At the ωB97M-V/SMD//B3LYP-D4 with no outer waters level, the ligand substitution reaction [In(NH2OH)(H2O)5]³⁺ + NH2OH → [In(NH2OH)2(H2O)4]³⁺ + H2O in water (ligand, in any protonation state: hydroxylamine) (remark: this method missed its lab check; the method's mean absolute error on like measurements is 8.1 log units) shows a log stability constant (log₁₀ K) at 25 °C of 3.8 and a standard reaction free energy ΔG° at 25 °C of -21.8 kJ mol⁻¹.
At the ωB97M-V/SMD//B3LYP-D4 with 12 explicit outer waters level, ligand substitution in aqueous medium according to [Bi(HO2)2(H2O)4]⁺ + HO2⁻ → [Bi(HO2)2(H2O2)(OH)(H2O)] + 2 H2O (ligand, in any protonation state: peroxide) (remark: this method missed its lab check; the method's mean absolute error on like measurements is 1.8 log units) shows a log stability constant (log₁₀ K) at 25 °C of 7.7 and a standard reaction free energy ΔG° at 25 °C of -44.1 kJ mol⁻¹.